bare Ir(111), reaction MoOCl4 → MoOCl3* + Cl* (dissociative adsorption), 1.02 nm² cell by r2SCAN+rVV10 (remark: the saddle covers only a later part of the step) -> QTAIM (Bader) charge of the reacting Ir atom at the transition state -0.23 e, QTAIM (Bader) charge of the reacting Mo atom at the transition state 1.90 e, QTAIM (Bader) charge of the reacting Cl atom at the transition state -0.44 e
bare IrO2(110), etch step CF4(g) → CF3 (on 1 Ir and 1 O) + F (on 1 Ir) (CF4 breaking its C-F bond), 1.20 nm² cell by r2SCAN+rVV10 (remark: a structure isn't fully relaxed) -> TS Bader partial charge on the reacting Ir atom 1.88 e, TS Bader partial charge on the reacting O atom -0.84 e, TS Bader partial charge on the reacting C atom 2.38 e, TS Bader partial charge on the reacting F atom -0.61 e